DFT results

the Boltzmann equation for a metal (on r2SCAN's electron-phonon coupling, with PBEsol's spin-orbit correction) gives Ta2CrB2 [P4/mbm] a mean free path of electrons at 300 K in r2SCAN, with any correction for spin-orbit coupling of 9.9 nm, a phonon-limited resistivity at 300 K of 38.78 μΩ cm, a resistivity at 300 K of a square wire 8 nm wide in r2SCAN, with any correction for spin-orbit coupling of 47.7 μΩ cm, a Drude lifetime of the electrons at 300 K in r2SCAN, with any correction for spin-orbit coupling of 24.8 fs, a ratio of the highest to the lowest resistivity by direction in r2SCAN, with any correction for spin-orbit coupling of 1.32 and a phonon-limited resistivity at 300 K along the best direction in r2SCAN, with any correction for spin-orbit coupling of 32.56 μΩ cm.

DFT (r2SCAN) predicts that AgCdAlTe3 [Cm] has a shear modulus of 15 GPa and a Young's modulus of 42 GPa.

DFT (r2SCAN) gives Sc2Ti3Si4 [P21/c] a shear modulus of 91 GPa and a Young's modulus of 220 GPa.

DFT (r2SCAN) gives half-Heusler ThPtSn (temperature: 600, carriers: holes, doping: 19) a ratio of the best axis's peak power factor with holes at 600 K by AMSET to the worst axis's at that doping of 1.0, a peak figure of merit with holes at 600 K for an assumed lattice of 3.08, a holes' deformation potential of 1.6 eV, an electronic permittivity, as AMSET was given it of 21.9, a static permittivity, as AMSET was given it of 24.4 and a polar phonon's effective energy of 15 meV.

DFT (r2SCAN) predicts that pyrite-type CdSe2 [Pa-3] has an electronic permittivity by r2SCAN of 8.88.

hybrid DFT (HSE06) predicts that TlICl4 [Fddd] has a computed band gap of 2.9 eV.

phonons at Γ and the response to a field (r2SCAN+rVV10) gives aluminum monotelluride (AlTe) [P6_3/mmc] a static permittivity, as AMSET was given it of 8.5 and a polar phonon's effective energy of 36 meV.

DFT (r2SCAN) gives Sc5BS4 [I4/m] a volume of 17 Å³/atom.

r2SCAN+rVV10 predicts that BaBi2 [P2_1/m] has a bulk modulus of 32 GPa.

G₀W₀@r2SCAN (with r2SCAN's spin-orbit coupling added) predicts that In2GeTe [I-42d] has a computed least direct gap by G0W0 with spin-orbit coupling of 0.28 eV and a computed excess of the least direct gap over the band gap by G0W0 with spin-orbit coupling of 0.00 eV.

vdW-DF-cx gives Li2WS4 [I-42m] a formation energy of -0.8 eV/atom.

DFT (r2SCAN) gives PtTe2 [P-3m1] a bulk modulus of 41 GPa.